Calculated properties

Compound & Symmetry & System & Method & Remark & Result \\
\hline
trigonal HfSe$_{2}$ & P$\bar{3}$m1, No. 164 & phosphorus on the selenium site, 1-in-18 doping, with -0.75% equibiaxial strain parallel to (0001) & PBE+D3(BJ) & - & lattice constant a 3.687 Å; c-axis length 6.011 Å; ⟨d$_{NN}$⟩ (dopant site, 3-fold coordination) 2.535 Å; change in average atomic volume -1.373 % \\
triclinic Hf$_{7}$ZrCN$_{7}$ & P1, No. 1 & neutral nitrogen monovacancy (site 1 of 7), cell size N$_{atoms}$ = 32 & r2SCAN & - & DOS within ~0.4 eV of E$_{F}$ 0.239 states/eV per atom \\
hexagonal Pd$_{2}$Ge & P$\bar{6}$2m, No. 189 & (10$\bar{1}$0) slab, 11.6 Å slab & PBE & doubtful: it includes the strain energy of another functional's geometry & surface energy γ 1.28 J m-2 \\
monoclinic AuTlI$_{4}$ & P2$_{1}$/c, No. 14 & two-dimensional crystal, 2-layer-thick film & rev-vdW-DF2 & - & ionization energy 5.96 eV \\
trigonal Te & - & (0001) slab, 9.9 Å slab & PBEsol & - & surface energy γ 0.48 J m-2 \\
orthorhombic WVO$_{4}$ & Cmmm, No. 65 & - & LDA & - & DOS within ~0.2 eV of E$_{F}$ 0.559 states/eV per atom; shear modulus (VRH average) 137.9 GPa; VRH Young's modulus 358.5 GPa \\
tetragonal Sc$_{2}$GaAlN$_{4}$ & P4/mmm, No. 123 & (110) slab, 4.3 Å slab & SCAN & - & conduction band minimum below the vacuum level 3.10 eV \\
Ta$_{2}$NbVTeSe$_{7}$ & - & two-dimensional crystal & PBE & - & net magnetic moment μ 0.17 μ_B/atom \\
clinopyroxene NaTiSi$_{2}$O$_{6}$ & - & - & PBE & - & largest local spin magnetic moment μ$_{spin}$ 0.837 μ_B \\
Cd2PCl & R3m & (11-20) surface, 8.6 Å film & r2SCAN+D4 & - & surface energy γ 0.32 J m-2 \\
trigonal SnGe & P$\bar{3}$m1, No. 164 & (10$\bar{1}$0) slab, H-passivated thin film, t = 3.7 Å & PBEsol & - & distance between the slab's top and bottom atomic planes, not counting H 1.269 Å; d$_{min}$ (non-H atoms only) 2.503 Å \\
wurtzite MgTe & P63mc & (11-20) surface, 6.9 Å film & LDA & - & conduction band minimum below the vacuum level 3.53 eV \\